Q: What does r2SCAN meta-GGA give for an O atom (bonded to 2 In and 2 Zn at 2.03 to 2.29 Å) in a-InGaZnO₄ (low density, 5.24 g/cc) (melt-quench model no. 5, without defects) (remark: such values missed their lab check; a learned potential made the glass)?
A: The ¹⁷O quadrupolar coupling constant C_Q is -1.91 MHz and the electric field gradient asymmetry parameter is 0.83.